Computed values

Calculations on the nearest metal to an H on metal at an O vacancy holding one H (charge +1) in a-InGaZnO4 with HSE06 on r2SCAN geometries (remark: such values missed their lab check; a learned potential made the glass; some sites aren't minima in HSE06; some sites include a lasting rearrangement of the glass) yield a size of the quadrupole coupling C_Q of ⁶⁷Zn (mean over 17 sites where that is Zn) of 22.2 MHz, a size of the quadrupole coupling C_Q of ⁶⁷Zn (lowest of 17 sites where that is Zn) of 8.4 MHz, a size of the quadrupole coupling C_Q of ⁶⁷Zn (highest of 17 sites where that is Zn) of 54.5 MHz, a scatter (1σ) of the size of the quadrupole coupling C_Q of ⁶⁷Zn (over 17 sites where that is Zn) of 9.9 MHz, a size of the quadrupole coupling C_Q of ⁶⁷Zn (mean over the 12 sites where it's bonded to 3 O and 1 H) of 21.4 MHz and a size of the quadrupole coupling C_Q of ⁶⁷Zn (mean over the 4 sites where it's bonded to 4 O and 1 H) of 16.3 MHz.